Calculated properties

niobium(IV) carbide (space group P-6m2, #187) / DFT-r2SCAN / second-order elastic constant C33: 715.6 GPa / second-order elastic constant C44: 33.35 GPa / Poisson's ratio νH in the Hill approximation: 0.347; vs expt.: NbC (Fm-3m): Poisson's ratio 0.227
YZr2Zn9 (space group R-3m) / DFT-PBEsol / second-order elastic constant C33: 178.8 GPa / second-order elastic constant C44: 60.04 GPa / Poisson's ratio νH in the Hill approximation: 0.281 / longitudinal wave speed cL in a polycrystal: 4.895 km s⁻¹ / polycrystalline shear wave velocity: 2.700 km s⁻¹ / θD^el: 354.4 K
Fe2P-type Pt2Ge / DFT-PBEsol / second-order elastic constant C33: 217.7 GPa / second-order elastic constant C44: 79.74 GPa / Poisson's ratio νH in the Hill approximation: 0.406 / longitudinal wave speed cL in a polycrystal: 3.945 km s⁻¹ / polycrystalline shear wave velocity: 1.570 km s⁻¹ / θD^el: 213.7 K
Zr2PdGa (space group P4/mmm, #123) / DFT-PBEsol / second-order elastic constant C33: 201.1 GPa / second-order elastic constant C44: 78.89 GPa / Poisson's ratio νH in the Hill approximation: 0.331
Hf2Co2In (space group P4/mbm, #127) / DFT-PBEsol / second-order elastic constant C33: 214.3 GPa / second-order elastic constant C44: 77.71 GPa / Poisson's ratio νH in the Hill approximation: 0.319 / longitudinal wave speed cL in a polycrystal: 4.460 km s⁻¹ / polycrystalline shear wave velocity: 2.298 km s⁻¹ / θD^el: 303.2 K
BaAl2Ga2O7 (space group P63/m, #176) / DFT-PBEsol / second-order elastic constant C33: 298.5 GPa / second-order elastic constant C44: 71.44 GPa / highest phonon frequency at q = 0 for the cell used in the calculation: 898.2 cm^-1 / ΔE_mix vs. P63/m BaGa4O7 and P63/m BaAl4O7: 22.74 meV atom⁻¹ / Poisson's ratio νH in the Hill approximation: 0.291 / longitudinal wave speed cL in a polycrystal: 7.083 km s⁻¹
Sr2NiCuP2 (space group P-6m2, #187) / DFT-PBEsol / second-order elastic constant C33: 121.0 GPa / second-order elastic constant C44: 42.54 GPa / Poisson's ratio νH in the Hill approximation: 0.250 / longitudinal wave speed cL in a polycrystal: 5.365 km s⁻¹ / polycrystalline shear wave velocity: 3.098 km s⁻¹ / θD^el: 379.2 K
BaNiAuP (space group P4/nmm) / DFT-PBEsol / second-order elastic constant C33: 110.8 GPa / second-order elastic constant C44: 18.96 GPa / Poisson's ratio νH in the Hill approximation: 0.321 / longitudinal wave speed cL in a polycrystal: 3.684 km s⁻¹ / polycrystalline shear wave velocity: 1.893 km s⁻¹ / θD^el: 229.2 K
Sc4Pd2NiZn (space group R-3m, #166) / DFT-PBEsol / second-order elastic constant C33: 174.6 GPa / second-order elastic constant C44: 28.81 GPa / Poisson's ratio νH in the Hill approximation: 0.359 / longitudinal wave speed cL in a polycrystal: 5.010 km s⁻¹ / polycrystalline shear wave velocity: 2.349 km s⁻¹ / θD^el: 305.9 K
PdZnIn4 (space group P4/mmm, #123) / DFT-PBEsol / second-order elastic constant C33: 85.64 GPa / second-order elastic constant C44: 32.38 GPa / Poisson's ratio νH in the Hill approximation: 0.321 / longitudinal wave speed cL in a polycrystal: 3.545 km s⁻¹ / polycrystalline shear wave velocity: 1.821 km s⁻¹ / θD^el: 216.7 K
Ba3LaAg4 (space group P4/mmm, #123) / DFT-PBEsol / second-order elastic constant C33: 49.17 GPa / second-order elastic constant C44: 14.55 GPa / Poisson's ratio νH in the Hill approximation: 0.310 / longitudinal wave speed cL in a polycrystal: 2.772 km s⁻¹ / polycrystalline shear wave velocity: 1.455 km s⁻¹ / θD^el: 155.0 K
YZrCu2Ga2 (space group P-6m2, #187) / DFT-PBEsol / second-order elastic constant C33: 125.8 GPa / second-order elastic constant C44: 59.33 GPa / Poisson's ratio νH in the Hill approximation: 0.263 / longitudinal wave speed cL in a polycrystal: 5.091 km s⁻¹ / polycrystalline shear wave velocity: 2.887 km s⁻¹ / θD^el: 368.6 K
Ca4HfNb3N8 (space group R-3m, #166) / DFT-PBEsol / second-order elastic constant C33: 383.7 GPa / second-order elastic constant C44: 143.4 GPa / Poisson's ratio νH in the Hill approximation: 0.202
Zr2GaC MAX phase / DFT-PBEsol / second-order elastic constant C33: 235.4 GPa / second-order elastic constant C44: 89.01 GPa / Poisson's ratio νH in the Hill approximation: 0.220 / longitudinal wave speed cL in a polycrystal: 6.323 km s⁻¹ / polycrystalline shear wave velocity: 3.789 km s⁻¹ / θD^el: 489.5 K
Ta8Ag (space group I4/mmm) / DFT-PBEsol / second-order elastic constant C33: 271.0 GPa / second-order elastic constant C44: 86.85 GPa / Poisson's ratio νH in the Hill approximation: 0.354 / longitudinal wave speed cL in a polycrystal: 4.198 km s⁻¹ / polycrystalline shear wave velocity: 1.993 km s⁻¹ / θD^el: 256.7 K
YLuO3 (space group R3c, #161) / DFT-PBEsol / second-order elastic constant C33: 188.8 GPa / second-order elastic constant C44: 70.41 GPa / Poisson's ratio νH in the Hill approximation: 0.305 / longitudinal wave speed cL in a polycrystal: 5.719 km s⁻¹ / polycrystalline shear wave velocity: 3.030 km s⁻¹ / θD^el: 420.1 K
Ti5AlSb2 (space group I4/mcm, #140) / DFT-PBEsol / second-order elastic constant C33: 219.7 GPa / second-order elastic constant C44: 53.13 GPa / Poisson's ratio νH in the Hill approximation: 0.270 / longitudinal wave speed cL in a polycrystal: 5.998 km s⁻¹ / polycrystalline shear wave velocity: 3.367 km s⁻¹ / θD^el: 430.9 K
LaMoN2 (space group P4/mmm, #123) / DFT-r2SCAN / second-order elastic constant C33: 213.3 GPa / second-order elastic constant C44: 88.02 GPa / Poisson's ratio νH in the Hill approximation: 0.242 / longitudinal wave speed cL in a polycrystal: 6.798 km s⁻¹ / polycrystalline shear wave velocity: 3.967 km s⁻¹ / θD^el: 538.5 K
Nb8Pt (space group I4/mmm, #139) / DFT-PBEsol / second-order elastic constant C33: 284.8 GPa / second-order elastic constant C44: 52.48 GPa / Poisson's ratio νH in the Hill approximation: 0.362 / longitudinal wave speed cL in a polycrystal: 5.293 km s⁻¹ / polycrystalline shear wave velocity: 2.460 km s⁻¹ / θD^el: 319.4 K
BeZnSi2As4 (space group I-4) / DFT-PBEsol / second-order elastic constant C33: 126.8 GPa / second-order elastic constant C44: 63.93 GPa / highest phonon frequency at q = 0 for the cell used in the calculation: 515.9 cm^-1 / Poisson's ratio νH in the Hill approximation: 0.235 / longitudinal wave speed cL in a polycrystal: 5.724 km s⁻¹ / polycrystalline shear wave velocity: 3.370 km s⁻¹
Ca2RhIn3 (space group P63/mmc, #194) / DFT-PBEsol / second-order elastic constant C33: 135.7 GPa / second-order elastic constant C44: 44.36 GPa / Poisson's ratio νH in the Hill approximation: 0.265 / longitudinal wave speed cL in a polycrystal: 4.256 km s⁻¹ / polycrystalline shear wave velocity: 2.407 km s⁻¹ / θD^el: 281.5 K
Mg4Ga2N (space group I41/amd, #141) / DFT-PBEsol / second-order elastic constant C33: 118.5 GPa / second-order elastic constant C44: 64.42 GPa / Poisson's ratio νH in the Hill approximation: 0.181 / longitudinal wave speed cL in a polycrystal: 6.278 km s⁻¹ / polycrystalline shear wave velocity: 3.917 km s⁻¹ / θD^el: 508.5 K
MgNi2Cu3 (space group R-3m, #166) / DFT-PBEsol / second-order elastic constant C33: 273.4 GPa / second-order elastic constant C44: 49.02 GPa / Poisson's ratio νH in the Hill approximation: 0.318 / longitudinal wave speed cL in a polycrystal: 5.396 km s⁻¹ / polycrystalline shear wave velocity: 2.788 km s⁻¹ / θD^el: 408.9 K
Sc3CoAl3Sn2 (space group P-62m) / DFT-PBEsol / second-order elastic constant C33: 170.7 GPa / second-order elastic constant C44: 84.36 GPa / Poisson's ratio νH in the Hill approximation: 0.217 / longitudinal wave speed cL in a polycrystal: 5.923 km s⁻¹ / polycrystalline shear wave velocity: 3.562 km s⁻¹ / θD^el: 443.1 K